Computed values

Ni$_3$CoSi$_8$ (space group C2/m, monoclinic) by r2SCAN -> net magnetization 0.0 Bohr magnetons per atom
La$_2$Ba$_3$Te$_{10}$ (space group I4/mmm, tetragonal) by r2SCAN -> energy width ΔE of the transparent range above the lowest plasmon resonance 0.00 eV, width of the spectral range with hyperbolic behavior 1.21 eV, CIELAB chroma 32, L* 65, redness (a*) 28, CIELAB b* 14
BiTlPt$_2$Ba$_6$ (space group Amm2, orthorhombic) by r2SCAN+rVV10 -> formation energy from the elements -0.8 eV per atom
TaAl$_2$NaN$_4$ (space group R$\bar{3}$m, rhombohedral) by r2SCAN -> formation energy from the elements -1.2 eV per atom
wurtzite InN (space group P6$_3$mc, hexagonal) by HSE06 with spin-orbit coupling where it matters, averaged at 300 K -> HSE06 mean hole effective mass m$_h$* 1.49 mₑ
ZnSiSb2 (space group I-42d), temperature: 600, bands: hse06, carriers: holes, doping: 19 by r2SCAN's bands fitted to HSE06's (with spin-orbit coupling) -> electronic band gap used (HSE06 hybrid functional, spin-orbit effects included) 0.99 eV
MoRh$_2$O$_6$ (space group P4$_2$/mnm, tetragonal) by HSE06 -> computed direct band gap 0.84 eV, calculated density 6.94 g/cm^3, energy relative to competing phases 8 meV per atom
Al$_7$ZnSc$_3$Ge (space group Cmcm, orthorhombic) by r2SCAN -> formation energy from the elements -0.5 eV per atom
MgNa$_3$As (space group P4/nmm, tetragonal) by r2SCAN -> calculated density 1.91 g/cm^3, energy relative to competing phases 22 meV per atom, cohesive energy (E$_{coh}$) 2.02 eV per atom, electronic density of states at the Fermi level N(E$_F$) 0.22 per eV per atom
Bi$_2$ZnCa (space group I4/mmm, tetragonal) by the bands' velocities (r2SCAN, with PBEsol's spin-orbit correction) -> bare plasma frequency from the r2SCAN functional, after any correction for spin-orbit effects 2.22 eV
Mo$_2$MgO$_7$ (space group P2$_1$/c, monoclinic) by a calculation of effective masses (r2SCAN on HSE06's structure, without spin-orbit coupling) (remark: or more) -> largest principal effective mass of holes 50 mₑ
W$_2$YO$_6$ (space group Pmc2$_1$, orthorhombic) by r2SCAN -> calculated density 8.05 g/cm^3, energy relative to competing phases 123 meV per atom, cohesive energy (E$_{coh}$) 6.71 eV per atom, electronic density of states at the Fermi level N(E$_F$) 0.16 per eV per atom
MoNOF$_7$ (space group P$\bar{1}$, triclinic) by HSE06 -> computed direct band gap 4.89 eV
Ag2Ge2Sb2Se5S (space group P21) by r2SCAN -> average volume per atom 26 A^3/atom
In2SiSe (space group I-42d) by HSE06 -> computed direct band gap 1.00 eV, calculated density 4.83 g/cm^3, energy relative to competing phases 93 meV per atom
BaCaZnTe3 (space group Pnma) by evGW0 -> computed band-gap energy 2.9 eV
Re$_2$WSe$_4$ (space group P$\bar{1}$, triclinic), temperature: 300 by Boltzmann equation in PET-MAD, on a structure that the potential relaxed and DFT didn't -> average κ$_L$ at 300 K (MLIP, BTE) 5.74 W/(m·K), MLIP-BTE lattice thermal conductivity κ$_L$ in the best-conducting direction at 300 K 6.07 W/(m·K), Boltzmann-transport lattice thermal conductivity κ$_l$ along the poorest-conducting direction at 300 K from a machine-learned force field 5.41 W/(m·K), max/min LTC anisotropy at 300 K (MLIP-BTE) 1.12, isotropic average of κ$_l$ at 300 K in the absence of isotopic disorder (MLFF-based Boltzmann transport calculation) 5.82 W/(m·K), average phonon linewidth as a percentage of frequency at 300 K from a BTE calculation with a machine learning potential (MLP) 0.72 %
Zr$_4$YN$_4$ (space group I4/m, tetragonal) by r2SCAN+rVV10 -> calculated density 6.76 g/cm^3, energy relative to competing phases 37 meV per atom, cohesive energy (E$_{coh}$) 7.08 eV per atom, electronic density of states at the Fermi level N(E$_F$) 0.33 per eV per atom
Ga$_4$GeSiAs$_4$ (space group Imm2, orthorhombic) by r2SCAN+rVV10 -> bulk modulus B 76 GPa
(01$\bar{1}$5)-oriented Cu$_3$Se$_4$ surface (space group R$\bar{3}$m, rhombohedral) by r2SCAN+rVV10 -> γ$_{surf}$ 0.5 J/m^2
Zr$_7$CeO$_{16}$ (space group I$\bar{4}$m2, tetragonal) by r2SCAN -> calculated density 6.19 g/cm^3, energy relative to competing phases 39 meV per atom, cohesive energy (E$_{coh}$) 7.42 eV per atom
Al$_3$InP$_4$ (space group I$\bar{4}$2m, tetragonal) by HSE06 -> formation energy from the elements -0.6 eV per atom
Sr2RhMoO6 (space group I4/m) by r2SCAN+U -> formation energy from the elements -2.4 eV per atom
SiPF7 (space group P213), (100) surface by r2SCAN+rVV10 -> γ$_{surf}$ 0.1 J/m^2
(100)-oriented pyrite-type MgSe$_2$ surface (space group Pa$\bar{3}$, cubic) by r2SCAN -> γ$_{surf}$ 0.4 J/m^2
Ac2MgCd3Al4 (space group C222) by PBEsol -> formation energy from the elements -0.3 eV per atom
Ac4AsS3 (space group I4/mmm) by r2SCAN -> ρ(300 K) for 8 nm × 8 nm wire from r2SCAN 35.5 μΩ-cm
BeCd$_3$Se$_4$ (space group P$\bar{4}$3m, cubic) by HSE06 with spin-orbit coupling where it matters, at 300 K -> density of states effective mass of holes calculated with the HSE06 hybrid functional 1.92 mₑ
SnTaTe2 (space group P-6m2) by r2SCAN, intrinsic part, bands filled at 300 K -> spin Hall conductivity (r2SCAN) -79 ħ/e S/cm, collinear spin Hall conductivity from r2SCAN with spins parallel to the spin current 87 ħ/e S/cm
Te3Se3 (space group Cm), (110) surface by r2SCAN+rVV10 (remark: perhaps lowered by a distortion) -> γ$_{surf}$ 0.0 J/m^2
(111)-oriented NbSc$_2$B$_5$ surface (space group Cmcm, orthorhombic) by r2SCAN -> WF 3.8 eV
(01$\bar{1}$2)-oriented Al$_2$BeO$_4$ surface (space group R$\bar{3}$, rhombohedral) by r2SCAN -> γ$_{surf}$ 1.7 J/m^2